{"compound": "HgLaMg2P3", "space_group": "P63/mmc, No. 194", "system": "+1.2% uniaxial strain along [11-20]", "method": "DFT (PBEsol)", "⟨ε⊥⟩ [%]": -0.371}
{"compound": "GaAl3N4", "space_group": "P3m1", "system": "-0.75% uniaxial strain along [0001]", "method": "DFT (r2SCAN)", "⟨ε⊥⟩ [%]": 0.147}
{"compound": "Ti6O", "space_group": "P-31m", "system": "-1% uniaxial strain along [11-20]", "method": "DFT (r2SCAN)", "⟨ε⊥⟩ [%]": 0.314}
{"compound": "CoGeNiSi3", "space_group": "R3m, No. 160", "system": "-0.8% uniaxial strain along [0001]", "method": "DFT (r2SCAN)", "⟨ε⊥⟩ [%]": 0.199}
{"compound": "yttrium vanadate", "space_group": "I41/amd, No. 141", "system": "+1.5% uniaxial strain along [001]", "method": "DFT (r2SCAN)", "⟨ε⊥⟩ [%]": -0.435}
{"compound": "wurtzite CdSe", "space_group": "P63mc", "system": "+0.75% uniaxial strain along [11-20]", "method": "DFT (r2SCAN)", "⟨ε⊥⟩ [%]": -0.275}
{"compound": "Ga2In2PSb3", "space_group": "P3m1, No. 156", "system": "+1.6% uniaxial strain along [0001]", "method": "DFT (r2SCAN)", "⟨ε⊥⟩ [%]": -0.326}
{"compound": "Ta3W2Zr", "space_group": "P4/mmm, No. 123", "system": "+3% uniaxial strain along [001]", "method": "DFT (r2SCAN)", "⟨ε⊥⟩ [%]": -0.859}
{"compound": "PtWZr6", "space_group": "I4/mmm, No. 139", "system": "-0.8% uniaxial strain along [110]", "method": "DFT (r2SCAN)", "⟨ε⊥⟩ [%]": 0.267}
{"compound": "BiCa2OSbSr2", "space_group": "I4mm, No. 107", "system": "-2% uniaxial strain along [001]", "method": "DFT (r2SCAN)", "⟨ε⊥⟩ [%]": 0.382}
{"compound": "Cu2ZnGeTe4", "space_group": "I-42m", "system": "-3% uniaxial strain along [110]", "method": "DFT (r2SCAN)", "⟨ε⊥⟩ [%]": 0.870}
{"compound": "1T-HfSe2", "space_group": "P-3m1", "system": "+1% uniaxial strain along [0001]", "method": "r2SCAN+D3(BJ)", "⟨ε⊥⟩ [%]": -0.047}
{"compound": "wurtzite carborundum", "system": "-0.5% uniaxial strain along [11-20]", "method": "DFT (r2SCAN)", "⟨ε⊥⟩ [%]": 0.064}
{"compound": "SrMg2P2", "space_group": "P-3m1", "system": "+2.4% uniaxial strain along [0001]", "method": "DFT (r2SCAN)", "⟨ε⊥⟩ [%]": -0.413}
{"compound": "AgCMnSc2", "space_group": "P4/mmm, No. 123", "system": "+0.5% uniaxial strain along [001]", "method": "DFT (r2SCAN)", "⟨ε⊥⟩ [%]": -0.093}
{"compound": "Al2NiPt", "space_group": "P4/mmm, No. 123", "system": "-1.6% uniaxial strain along [001]", "method": "DFT (r2SCAN)", "⟨ε⊥⟩ [%]": 0.748}